DFT results

Formula, Space group, Method, net spin moment [Bohr magnetons per atom]
AuY, "Cmcm, orthorhombic", r2SCAN, 0.00